a mean-field microkinetic model on r²SCAN+rVV10//rev-vdW-DF2 (worse than guessing on published processes) gives thermal atomic layer deposition of iridium on Ir(111) using CpIr(CO)2 followed by NH3 and then H2 (doses: 10 Pa for 2 s then 100 Pa for 10 s then 100 Pa for 10 s, with 5 s purges) (remark: this model missed its lab check; the precursor already loosens a ligand as it lands; the model has no sink for the precursor's carbon, so any that stays limits growth; self-limited growth) a net GPC (Ir, 300 °C) of 2.4 atoms/nm² and a net GPC (Ir, 400 °C) of 4.2 atoms/nm².